Calculated properties

triclinic Re-Fe-Pt compound ReFe15Pt40 (P1, triclinic); r²SCAN; ΔE_f: -0.22 eV/atom
monoclinic magnesium mercury aluminum oxide (Mg7Hg8AlO16) (C2/m, monoclinic); r²SCANh; volumetric mass density: 8.27 g/cm3; energy relative to competing phases: 62 meV/atom
CuCrTeO6 (Pc), (10-1) surface; r²SCAN+U (remark: may be polar); specific surface energy: 1.23 J m-2
Sc2MnOs3 (P63/mmc); r²SCAN; largest atom-resolved magnetic moment: 3.05 Bohr magnetons; μ_0M: 0.00 T; absolute spin polarisation at the Fermi level: 0.00 %; E(lowest non-FM order) − E(FM): -68 meV per magnetic atom
CsInF3 (Fm-3m); r²SCAN; volumetric mass density: 4.89 g/cm3; energy relative to competing phases: 43 meV/atom; E_coh: 3.87 eV/atom
Zr2Co12Si7 (P-6); r²SCAN (remark: the magnetic order is undecided); largest atom-resolved magnetic moment: 1.29 Bohr magnetons; μ_0M: 0.00 T; absolute spin polarisation at the Fermi level: 0.00 %; E(lowest non-FM order) − E(FM): -3 meV per magnetic atom
YAl3C3 (P63/mmc); r²SCAN+rVV10; ΔE_f: -0.45 eV/atom
hexagonal tungsten nitride (W5N6) (P63/mcm, hexagonal); OFR2; ΔE_f: -0.56 eV/atom
Cs3GeTe3 (C2/c); DD-RSH-CAM with spin-orbit coupling; computed bandgap energy: 2.46 eV
orthorhombic Ni2SiAs (Pbca, orthorhombic); r²SCAN; ΔE_f: -0.38 eV/atom
tetragonal bismuth indium sulfide (BiInS2) (P4/nmm, tetragonal); HSE06; cell volume per atom: 27.1 Å3/atom
hexagonal Sc-Ni-In compound Sc3Ni2In4 (P-6, hexagonal), H(i); BEEF-vdW; M_tot(host cell + one H atom) − M_tot(host cell): 0.00 Bohr magnetons
orthorhombic CrOCl (Pmmn, orthorhombic); r²SCAN+rVV10 (remark: the magnetic order is undecided); largest atom-resolved magnetic moment: 2.44 Bohr magnetons; μ_0M: 0.74 T; E(lowest non-FM order) − E(FM): 0.0 meV per magnetic atom
pyrochlore Sc2Si2O7; r²SCAN, of the electrons alone, at long wavelengths; optical refractive index: 2.028; optical anisotropy Δn: 0.000 [experiment: Sc2Si2O7 (thortveitite, C2/m): refractive index 1.809 (single crystal, at 589 nm, greatest principal value)]
hexagonal Cs2SnGe3O9 (10-10) surface (P63/m, hexagonal); r²SCAN; E_vac − E_VBM: 5.68 eV
triclinic CsKGeS2 (P-1, triclinic); r²SCAN+rVV10; ΔE_f: -1.03 eV/atom
Mn5Fe3 (Cmmm); r²SCAN; shear modulus: 66 GPa; modulus of elasticity: 168 GPa
tetragonal Zr-Pd-Cu compound ZrPdCu (P4/nmm, tetragonal); r²SCAN+rVV10; shear modulus: 52 GPa; modulus of elasticity: 141 GPa
orthorhombic yttrium nickel germanide (Y4Ni3Ge) (Pmm2, orthorhombic); r²SCAN; average vacancy-set energy: 1.62 eV
tetragonal silver magnesium tin telluride (Ag2MgSnTe4) (I-42m, tetragonal); r²SCAN; net spin moment: 0.00 μB/atom
orthorhombic potassium bismuth chloride (K2BiCl5) (Pnma, orthorhombic); HSEsol; cell volume per atom: 27.0 Å3/atom
MgCdZn2Te4 (I-4); r²SCAN; cell volume per atom: 31.4 Å3/atom
rhombohedral rubidium terbium telluride (RbTbTe2) (R-3m, rhombohedral); r²SCAN+rVV10; volumetric mass density: 5.62 g/cm3
cubic Ho-In compound HoIn (110) surface (Pm-3m, cubic); PBEsol; specific surface energy: 1.04 J m-2
Bi3Te2Se2 (C2/m), (10-1) surface; r²SCAN+rVV10; work function: 4.06 eV
monoclinic SrLaMgNbO6 (Pc, monoclinic), spin polarization neglected; r²SCAN; incompressibility: 148 GPa
orthorhombic Cs3PO4 (Pnma, orthorhombic); HSE06; computed bandgap energy: 5.19 eV
orthorhombic Nb-Ni-Al compound NbNiAl (100) surface (Amm2, orthorhombic); the study of adsorption in the RPA (on RPBE's orbitals and structures); energy of on-top CO relative to the most favourable alternative site in the random-phase approximation: 0.27 eV
geikielite (MgTiO3) (R-3, rhombohedral), Va(O)[0], at the O-rich extreme; HSE06; energy of formation: 6.15 eV
rhombohedral Hf4BN3 (R-3m, rhombohedral); r²SCAN; shear modulus: 163 GPa; modulus of elasticity: 401 GPa
monoclinic Cu2ZnSnTe2Se2 (C2, monoclinic), pair: Cu Zn; a learned potential, in random cells that it relaxed and DFT didn't; MLIP ordering energy (MLIP-relaxed cells, no DFT relaxation): 12 meV/atom
orthorhombic plutonium molybdenum carbide (PuMoC2) (Pnma, orthorhombic); r²SCAN; computed bandgap energy: 0.00 eV